First-principles data

tetragonal Rb2FeBr4 (space group I4/mmm, tetragonal)
functional: MACE-MPA-0 (machine-learned potential)
remark: not the ground state; without LO-TO splitting
highest optical phonon frequency at Γ: 133 cm-1

tetragonal LaRhAs (space group I4_1md, tetragonal)
functional: HSE06 hybrid DFT
remark: without LO-TO splitting
highest optical phonon frequency at Γ: 246 cm-1

monoclinic CaPd3ZnAl (space group P2/m, monoclinic)
functional: r2SCAN meta-GGA
formation enthalpy: -0.75 eV atom⁻¹

cubic CoAl2 (space group Fm-3m, cubic), keeping the PtAl2 lattice
functional: r2SCAN meta-GGA
remark: without LO-TO splitting
highest optical phonon frequency at Γ: 252 cm-1

tetragonal Na2BeGeS4 (space group I-4, tetragonal)
functional: HLE17
CBM effective mass: 3.22 m_e

MgO (space group Fm-3m)
functional: PBE0
calculated min. direct gap: 7.245 eV
experimental value: band gap = 7.5 eV (rocksalt, approximate value)

triclinic TaNb2Ru3Ni3Cu3 (space group P-1, triclinic)
functional: r2SCAN meta-GGA
density ρ: 10.87 g/cm^3
mean nearest-neighbour distance: 2.573 Å
lattice parameter a: 5.157 Å
lattice parameter b: 5.310 Å
c-axis lattice parameter: 6.512 Å
mean bond length at the Nb site for 12-fold coordination: 2.659 Å

rhombohedral KMg2Cd2As3 (space group R-3m, rhombohedral)
functional: GGA-PBEsol
isotropic shear modulus μ (Hill approximation): 24.38 GPa
modulus of elasticity (Hill average): 60.26 GPa
C11: 89.69 GPa
C12: 33.34 GPa
C13: 14.89 GPa
C33: 53.65 GPa

Ti2Se3 (space group R-3c)
functional: PET-OMat-S (machine-learned potential)
isotropic shear modulus μ (Hill approximation): 47.73 GPa
modulus of elasticity (Hill average): 118.1 GPa
C11: 116.8 GPa
C12: 40.79 GPa
C13: 57.05 GPa
C33: 136.9 GPa

cubic ScPd4Au (space group F-43m, cubic)
functional: SevenNet-0 (machine-learned potential)
mean atomic volume: 17.1 Å^3/atom

Ga3AlPN3 (space group Pm)
functional: r2SCAN meta-GGA
ΔE_mix vs. Pmm2 Ga3AlN4 and Pmm2 Ga3AlP4: 179.1 meV per atom

hexagonal HfAgGa (space group P-6m2, hexagonal), keeping the HfPdGa lattice
functional: HSE06 hybrid DFT
min. optical phonon freq. at Γ (imag. as negative): 89.16 cm-1

PdNi2AgSn2 (space group Cmmm), +1.6% biaxial strain in the (100) plane
functional: AM05
density of states within about 0.2 eV of the Fermi energy: 0.506 states/eV per atom
E_strain: 4.132 meV per atom
⟨σ_∥⟩ (tension positive): 2.443 GPa

Mg3CdSe2Te2 (space group R3m)
functional: HSE06 hybrid DFT
mean atomic volume: 30.5 Å^3/atom

monoclinic Zn2CdHgS3Se (space group Pm, monoclinic), (001)-plane biaxial strain: +2.4%
functional: r2SCAN meta-GGA
min. optical phonon freq. at Γ (imag. as negative): 30.22 cm-1

hexagonal AgCuAl2 (space group P6_3mc, hexagonal), keeping the IrCuAl2 lattice
functional: r2SCAN meta-GGA
mean nearest-neighbour distance: 2.479 Å
avg. NN distance at the Ag site (11 neighbors): 2.687 Å

Pb2Cd2S3Te (space group Cm), -0.8% uniaxial strain along [010]
functional: GGA-PBEsol
remark: doubtful: this method may have relaxed the cell to another structure than the given one
min. optical phonon freq. at Γ (imag. as negative): 42.44 cm-1

orthorhombic LaGaO3 (space group Pnma, orthorhombic), (001)-plane biaxial strain: -1.5%
functional: r2SCAN meta-GGA
min. optical phonon freq. at Γ (imag. as negative): 36.77 cm-1
average high-frequency dielectric constant: 4.644
orientationally averaged refractive index in the long-wavelength limit: 2.155

orthorhombic Ir2PdPtO8 (space group Immm, orthorhombic)
functional: HSE06 hybrid DFT
density of states within about 0.4 eV of the Fermi energy: 0.326 states/eV per atom
largest normal-mode wavenumber at the simulation cell's Brillouin-zone center: 801.8 cm-1

rhombohedral InGaZnO4 (space group R3m, rhombohedral), (10-10)-plane biaxial strain: +1%
functional: HSE06 hybrid DFT
calculated min. direct gap: 2.860 eV
experimental value: unstrained InGaZnO4 (R-3m): band gap = 3.5 eV (single crystal)

InGa7Se6S2 (space group P3m1), at 1 GPa
functional: rVV10
remark: without LO-TO splitting
highest optical phonon frequency at Γ: 309 cm-1

CsSr2O6I (space group R-3)
functional: GGA-PBEsol
formation enthalpy: -1.84 eV atom⁻¹

tetragonal GdCo2Ge2 (space group I4/mmm, tetragonal)
functional: GGA-PBEsol
remark: not the ground state
density of states within about 0.2 eV of the Fermi energy: 0.693 states/eV per atom
spin polarisation near the Fermi level: 7.73 %
highest spin moment of any atom: 6.989 μB

SbAsO4 (space group I41/a)
functional: DFT-LDA
bulk modulus B_0: 155 GPa

monoclinic Rb2Li2SnO4 (space group C2/m, monoclinic)
functional: r2SCAN meta-GGA
formation enthalpy: -1.83 eV atom⁻¹

rhombohedral Sc2CS (space group R-3m, rhombohedral)
functional: SevenNet-l3i5 (machine-learned potential)
mean atomic volume: 15.5 Å^3/atom

triclinic CoHgC4N4Se3S (space group P1, triclinic), keeping the CdHgC4N4Se3S lattice
functional: r2SCAN meta-GGA
calculated band gap E_g: 1.74 eV

hexagonal CaRh3SnGe (space group P-6m2, hexagonal)
functional: GGA-PBEsol
remark: without LO-TO splitting
highest optical phonon frequency at Γ: 275 cm-1

tetragonal MgIrGa (space group I4mm, tetragonal), (001)-plane biaxial strain: -1%
functional: PET-OMat-S (machine-learned potential)
mean atomic volume: 15.5 Å^3/atom

monoclinic Zr2Te3SeCl4 (space group Cm, monoclinic)
functional: HSE06 hybrid DFT
remark: without LO-TO splitting
highest optical phonon frequency at Γ: 287 cm-1

tetragonal Sc3RuPt2 (space group P4/mmm, tetragonal)
functional: PET-OMat-S (machine-learned potential)
remark: without LO-TO splitting
highest optical phonon frequency at Γ: 304 cm-1

Mg2SSe (space group P-4m2), +1.5% biaxial strain in the (100) plane, other dimensions held
functional: GGA-PBEsol
E_strain: 3.898 meV per atom
⟨σ_∥⟩ (tension positive): 1.700 GPa